According to PBEsol+DMFT, a Fe substitutional on Mn in Pt2MnSc [P4/mmm] (1/8 substitution) has a maximum dynamically screened moment of a d shell in the paramagnetic state of 3.782 Bohr magnetons and a maximum instantaneous local moment of a d shell of 3.895 Bohr magnetons.
According to PBEsol+DMFT, a (001) slab of Zn3Ni4Mn2 [C2/m] (d_slab = 7.4 Å) has a maximum dynamically screened moment of a d shell in the paramagnetic state of 3.297 Bohr magnetons and a maximum instantaneous local moment of a d shell of 3.477 Bohr magnetons.
At the vdW-DF-C09 level, a neutral Cu-on-Hf antisite in Cu2HfSe3 [P21/m] (24-atom cell) (remark: doubtful) shows a total magnetization of the cell of 0.179 Bohr magnetons and a largest local spin magnetic moment μ_spin of 0.016 Bohr magnetons.
According to r²SCAN, Co5Cr3 [Cmmm] (remark: doubtful) has a polycrystalline longitudinal sound velocity of 5.717 km/s, a transverse sound velocity vt of the polycrystalline aggregate of 3.278 km/s and a Debye temperature derived from elastic moduli of 478.7 K.
According to LAK, a Cd substitutional on Mg (6-fold site) in RhMg4Ca [Pmma] (1/16 substitution) (remark: doubtful: it includes the strain energy of another functional's geometry) has a substitutional energy of 0.1 eV.
At the r2SCAN+SOC level, a (110) slab of GaZn2Au [P4/mmm] (d_slab = 9.8 Å) shows a work function φ of 4.4 eV.
According to GGA-PBEsol, a Pd substitutional on Ca (10-fold site) in Ca3SiO [Imma] (1/18 substitution) has a substitutional energy of 1.8 eV.
At the r²SCAN level, BaSr2Fe2SnO9 [P-3m1] shows a calculated energy band gap of 0.0 eV.
According to SG4, Si substituting for C (site 2 of 2) in W4C3 [I4/mmm] (1 in 15) has an electronic density of states near the Fermi level (within about 0.4 eV) of 0.421 states/eV per atom.
According to HSE12s, a (110) slab of AgPd4Ca5 [P4/mmm] (d_slab = 9.9 Å) has an electronic density of states near the Fermi level (within about 0.2 eV) of 0.334 states/eV per atom.
According to WC, a (100) slab of copper(I) oxide [P43212] (d_slab = 3.7 Å) (remark: doubtful: it includes the strain energy of another functional's geometry) has a surface energy of 0.8 J m-2.
At the GGA-PBEsol level, the (11-20) surface of RuPtAl4 [R-3m] (6.2 Å film) shows an electronic density of states near the Fermi level (within about 0.2 eV) of 0.514 states/eV per atom.
According to r²SCAN, Ag2HgGeS4 [I-4] has a theoretical density of 5.523 g/cm^3, a mean NN distance of 2.357 angstrom, a cell length a of 5.799 angstrom, a c-axis lattice parameter of 11.04 angstrom and an average distance from S to its 4 nearest neighbors of 2.478 angstrom. In experiments on Ag2HgGeS4 (orthorhombic), the density is 5.629 g/cm³ (X-ray density).
According to EAM (force field), TiPtPdAu [I-4m2] has a B0 of 172 GPa.
At the HSE level, In3AlO4 [Amm2] shows an alloy formation enthalpy from the I4/mmm parent compounds InO and AlO of -14.76 meV/atom.
At the GGA-PBEsol level, Mo2TiZr2HfO12 [P1] shows an atomic volume of 11 Å3/atom.